the study of a defect (r2SCAN, against HSE06's band edges) gives an interstitial N atom in tetragonal ordered AlAs₀.₅P₀.₅ (space group P4̄m2, no. 115) a defect formation energy for a midgap Fermi level, minimized over the allowed atomic chemical potentials of 3.21 eV and a formation energy of the interstitial with the Fermi level at midgap, referenced to the pure element of 1.20 eV.
r²SCAN predicts that the (102) surface plane of tetragonal La₂₀Ag₃CuS₃₂ (space group I4̄, no. 82) has a specific surface energy of 0.7 J/m^2.
r²SCAN predicts that the (010) surface plane of monoclinic SnMo₂O₈ (space group P2/c, no. 13) has an ionization potential (IP) of 9.0 eV.
r2SCAN+rVV10 predicts that rock-salt SrS (space group Fm-3m) has a formation energy of -2.5 eV/atom. In experiments on SrS (Fm-3m), the formation enthalpy is -472.4 kJ/mol, or -2.448 eV/atom (298 K).
the study of a defect (r2SCAN, against HSE06's band edges) gives a Si substitutional on P in cubic ordered In₀.₂₅Al₀.₇₅P (space group P4̄3m, no. 215) a defect formation energy for a midgap Fermi level, minimized over the allowed atomic chemical potentials of 1.58 eV.
r²SCAN gives tetragonal V₂FeB₂ (space group P4/mbm, no. 127) a formation energy of -0.7 eV/atom.
r²SCAN predicts that a dilute Ga solute in Mo4N3 (space group Imm2) has a ΔH_sol(Ga) of 1.21 eV, a ΔH_sol(Ga) at saturation of 1.96 eV and a change in crystal volume on incorporating a single gallium impurity of 0.1 Å3.
r²SCAN predicts that Y2Pd3Au4 (space group Cmcm) (no spin) has a formation energy of -0.8 eV/atom.
HSE06 gives monoclinic Ca₂(O₂)F₂ (space group C2/m, no. 12) a calculated smallest direct gap of 6.29 eV.
r²SCAN predicts that tetragonal ScCu₂ (space group I4/mmm, no. 139) has a mean atomic volume of 15 Å^3/atom.
r²SCAN predicts that triclinic CuSn₁₂Si₁₆P₃ (space group P1, no. 1) has a formation energy of 0.1 eV/atom.
r²SCAN gives tetragonal Sr₄AuCd₃ (space group P4/mmm, no. 123) a mean atomic volume of 31 Å^3/atom.
r2SCAN+U predicts that CuMn2O6 (space group P-31m) has a bulk modulus K of 165 GPa.
r2SCAN+rVV10 gives a neutral S vacancy defect in orthorhombic PbIn₂S₄ (space group Pnma, no. 62) (S-rich regime) a formation enthalpy of 2.2 eV.
r2SCAN+rVV10 gives orthorhombic ordered Mg₀.₇₅Zn₀.₂₅Te (space group Pmm2, no. 25) a bulk modulus K of 41 GPa.
r²SCAN predicts that the (100) surface plane of monoclinic ScRhO₃ (space group P2₁/c, no. 14) has a specific surface energy of 1.9 J/m^2.
r2SCAN+rVV10 predicts that orthorhombic Y₄TiSi₂O₉F₆ (space group Cmcm, no. 63) has a bulk modulus K of 140 GPa.
r²SCAN gives the (101̄0) surface plane of hexagonal CaPd₂Cu₃ (space group P6/mmm, no. 191) a specific surface energy of 1.4 J/m^2.
learned potential, on a structure that it relaxed and DFT didn't predicts that the (110) surface of LiMgPdGa (space group F-43m) (slab: large) has an OH adsorption energy E_ads by machine-learned force field (MLFF-optimised geometry, not re-optimised with DFT) of -1.91 eV, an OOH adsorption energy E_ads by machine-learned force field (MLFF-optimised geometry, not re-optimised with DFT) of 1.689 eV and a ΔE_ads(OH) − ΔE_ads(OOH) predicted by a machine-learning force field (MLFF) on a structure relaxed by the MLFF rather than DFT of -3.60 eV.
r²SCAN predicts that La2Ni4ZnSi3 (space group P-4m2) has an average energy of a set of vacancies of 1.41 eV.
r²SCAN gives the (201) surface plane of tetragonal GaOF (space group P4₁2₁2, no. 92) a specific surface energy of 1.0 J/m^2.
r2SCAN+rVV10 predicts that tetragonal Ga₂TeSe₂ (space group I4₁md, no. 109) has a volumetric mass density of 4.98 g cm⁻³, an E_compound − E_competing phases of -10 meV/atom and an atomisation energy per atom of 3.38 eV/atom.
r²SCAN predicts that an interstitial F atom in orthorhombic SrGd₂O₄ (space group Pnma, no. 62) (remark: with one O atom pushed out of its site, with the framework broken) has a F binding energy (one added atom) of 1.74 eV.
r²SCAN gives monoclinic Mn₂Pd₃Sn (space group C2/m, no. 12) a modulus of rigidity of 44 GPa and a Young modulus of 120 GPa.
r²SCAN predicts that the (101) surface plane of triclinic ordered In₀.₀₆₂₅Ga₁.₉₃₇₅O₃ (space group P1, no. 1) has a specific surface energy of 1.3 J/m^2.
band alignment in G0W0 (on r2SCAN's bands) gives the (101) surface plane of tetragonal Zn₂SiTe₄ (space group I4̄2m, no. 121) an IP (G0W0) of 6.30 eV and a one-shot GW electron affinity at the most stable facet of 3.97 eV.
derived from HSE06, and from the study of self-trapping (r2SCAN, with the carrier's self-interaction removed), with any spin-orbit correction predicts that orthorhombic KGeON (space group Pca2₁, no. 29) has a calculated bandgap with any SOC correction, minus the depth of the hole polaron level of 3.22 eV.
r²SCAN predicts that an interstitial C atom in tetragonal Ga₂MoO₆ (space group P4₂/mnm, no. 136) (remark: with the framework broken) has a C binding energy (one added atom) of -0.18 eV.
PBEsol predicts that Y6GaS4 (space group Cmcm) has a formation energy of -1.7 eV/atom.
HSE06 gives triclinic Y₆Bi₁₇CoO₃₆ (space group P1, no. 1) a calculated energy band gap of 2.5 eV.
band alignment in G0W0 (on r2SCAN's bands) predicts that the (110) surface plane of orthorhombic Bi₃TaO₇ (space group C222₁, no. 20) (remark: about 0.5 eV more on a face of like energy) has a G0W0 ionization potential of the most stable surface of 5.85 eV and an electron affinity χ at the G_0W_0 level of 2.31 eV.
r²SCAN gives La5Ru19Sb12 (space group P-62m) a mean atomic volume of 19 Å^3/atom.